Compound & Space group & Case & Functional & Remark & Result \\
\hline
LaPtSi3 & Fmm2 & - & HISS & - & volume 18.1 Å³/atom \\
La3AuS6 & P-1 & -3.6% biaxial strain in the (001) plane & PBE0 & - & calculated band gap 2.06 eV \\
Zn₂Cd₂STe₃ & #5 & - & DFT (PBEsol) & without LO-TO splitting & highest zone-center phonon frequency 287 cm-1 \\
MgCd₃STe₃ & #156 & - & MACE-MPA-0 (machine-learned potential) & - & shear modulus (Hill average) 12.24 GPa; Young's modulus (Hill average) 32.98 GPa; elastic constant C11 53.77 GPa; elastic constant C12 29.86 GPa; elastic constant C13 23.59 GPa; elastic constant C33 62.45 GPa \\
CrSiTe₃ & #148 & +1.6% strain applied along the [11̄00] axis & r²SCAN+D3(BJ) & - & volume 27.9 Å³/atom \\
MgCdPt₂In₂ & #115 & - & HSEsol & without LO-TO splitting & highest zone-center phonon frequency 249 cm-1 \\
SnTe3 & P4/mmm & - & SCAN & - & calculated band gap 0.00 eV \\
SbI3Br2Cl6 & P-1 & at 1.5 GPa & r²SCAN+D3(BJ) & without LO-TO splitting & highest zone-center phonon frequency 367 cm-1 \\
MgZnO₂ & #59 & (100)-plane biaxial strain: +1% & DFT (r2SCAN) & - & longest distance from Mg to its first shell of neighbours 2.137 Å; strain normal to the (100) plane -0.625 % \\
TiSiO₄ & #65 & - & DFT (r2SCAN) & - & hole mass (harmonic mean over directions) 1.759 m_e \\
La₂Rh & #166 & (0001)-plane biaxial strain: -1.6% & PET-MAD-S 1.6 (machine-learned potential) & - & energy relative to the unstrained cell 4.025 meV/atom; mean in-plane stress, positive in tension -1.179 GPa \\
In₂Al₃P₅ & #119 & pressurized to 3 GPa & vdW-DF3-opt2 & - & volume 21.8 Å³/atom \\